{"compound": "an isolated pair of neutral Ni and Pt atoms", "system": "lowest electronic state found, spin-unrestricted", "method": "scalar-relativistic CCSD(T)", "remark": "unlike r2SCAN's", "excess of α over β electrons at an interatomic distance of 1.1 Å": 0.00, "excess of α over β electrons at an interatomic distance of 1.2 Å": 0.00, "excess of α over β electrons at an interatomic distance of 1.3 Å": 0.00, "excess of α over β electrons at an interatomic distance of 1.4 Å": 0.00}
{"compound": "the reaction BH2Cl* → BHCl* + H* on Ru(0001)", "method": "optB88-vdW//rev-vdW-DF2", "remark": "the same calculation in rev-vdW-DF2 missed its lab check", "forward barrier E_a,fwd, referenced to the adsorbed reactant [eV]": 0.20, "TS energy vs. gas-phase reactant [eV]": -2.23}
{"compound": "SiHCH₃(ads) → SiCH₃(ads) + H(ads) on TiSi(210) (Si termination, b < c < a setting)", "method": "rev-vdW-DF2", "remark": "this method missed its lab check", "forward barrier E_a,fwd, referenced to the adsorbed reactant [eV]": 0.61}
{"compound": "strained Si(001)-2x1:Cl (−3.0% in-plane, negative for compression)", "system": "reaction H2(g) + Cl* → H* + HCl(g) (exchange with a surface group; the two bonds swap partners) at a surface Si atom, 2.22 nm² supercell", "method": "r²SCAN+rVV10", "d(H–Si) at the TS (bond formed) [angstrom]": 1.66, "d(H–Cl) at the TS (bond formed) [angstrom]": 1.57, "d(H–H) at the TS (bond cleaved) [angstrom]": 0.99, "d(Si–Cl) at the TS (bond cleaved) [angstrom]": 2.54, "lower bound on the imaginary vibrational wavenumber of the transition state [1/cm]": 920}
{"compound": "isolated neutral Be–P diatomic system", "system": "lowest electronic state found, relative to the separated-atom limit", "method": "scalar-relativistic ωB97M-V", "remark": "not checked against measurements", "interatomic potential energy U(r) at r = 0.7 Å [eV]": 71.07, "interatomic potential energy U(r) at r = 0.8 Å [eV]": 46.98, "interatomic potential energy U(r) at r = 0.9 Å [eV]": 32.23, "interatomic potential energy U(r) at r = 1 Å [eV]": 22.23, "interatomic potential energy U(r) at r = 1.1 Å [eV]": 14.89, "interatomic potential energy U(r) at r = 1.2 Å [eV]": 9.513}
{"compound": "O-terminated TiN(111) (1 ML of O on the sites of the next N layer, with H on one third of the O atoms)", "system": "surface Ti atom (bonded to 3 O, and to O and 2 Cl of the adsorbate; 1.1 Å above the adsorbate-free surface's top heavy atom) beside intact adsorbed MoOCl4, 1.08 nm⁻² coverage", "method": "PBEsol ΔSCF on r²SCAN+rVV10 geometries", "remark": "its lab check passed, but had no case like this; an idealized termination; a bond of the surface opens", "XPS chemical shift of Ti 2p3/2 from the substrate component [eV]": 0.28}
{"compound": "monoclinic HfO₂, space group P21/c, with Lu on 12.5% and Ta on 12.5% of cation sites", "system": "σ = 0, single SQS configuration, Hf₂₄Lu₄Ta₄O₆₄", "method": "LDA", "remark": "not checked against measurements", "ΔE relative to the polar Pca2_1 phase [meV per formula unit]": -38.5}
{"compound": "the gas-phase ion-pair formation e⁻ + Ni(OMe)2 → Ni(OMe)⁻ + OCH3⁺ (rearranged) + e⁻", "method": "CCSD(T)//ωB97X-D3(BJ)", "remark": "not checked against measurements; a ground state's spin is unsure; an electronic state is unsure", "0 K thermochemical threshold energy [eV]": 9.92}